DFT results

- cubic Ta-Ru-Co-Mg compound TaRuCoMg in F-43m: PET-OMat-S (machine-learned potential) Hill shear modulus 96.23 GPa, E<sub>Hill</sub> 246.2 GPa, elastic stiffness coefficient c<sub>11</sub> 313.5 GPa, elastic stiffness coefficient c<sub>12</sub> 121.8 GPa, elastic stiffness coefficient c<sub>44</sub> 96.48 GPa, Poisson's ratio (Hill) 0.279